Within RPBE//rev-vdW-DF2, the reaction Mo(N(CH3)2)4* → Mo(N(CH3)2)3* + N(CH3)2* on Mo(110) precovered with 11.4 O per nm² (supercell area of 1.75 nm²) (remark: the layer has a lower arrangement that the search missed; the saddle has no imaginary mode on a rigid slab; the layer rearranges into a higher form than its reference, and a lower one may exist; getting through the layer probably has a higher barrier; it binds differently on the clean surface) is found to have a change in apparent activation energy relative to the clean surface, both measured from the gas phase of 2.29 eV.

Within RPBE//rev-vdW-DF2, the dissociation of adsorbed HCHO into adsorbed HCO and H on CH-precovered Ir(111) (3.9 CH per nm²) (supercell area of 1.03 nm²) (remark: the saddle is mainly another motion than the bond's breaking; the clean surface's value is doubtful) is found to have a change in apparent activation energy relative to the clean surface, both measured from the gas phase of 0.25 eV.

the reaction Ru(cymene)(chd)* → Ru(cyclo[C(CH(CH3)2)CHCHC(CH2)CHCH])(chd)* + H* on Ru(0001) precovered with 5.7 NH per nm² (1.59 nm² cell, chd: 1,3-cyclohexadiene, cymene: p-cymene) was studied in RPBE//rev-vdW-DF2 (remark: it binds differently on the clean surface), where its change in apparent activation energy relative to the clean surface, both measured from the gas phase equals 0.88 eV.

the reaction RhCl(PF3)2* + Si* → Rh(PF3)2* + SiCl* on Rh(111) precovered with 10.2 Si per nm² (1.57 nm² cell) was studied in rev-vdW-DF2 (remark: this method missed its lab check on clean surfaces' barriers; the clean surface's value is doubtful; the barrier may be too low, as DFT didn't follow the whole path; the clean surface's cell may differ in width), where its change in apparent activation energy relative to the clean surface, both measured from the gas phase equals 0.45 eV.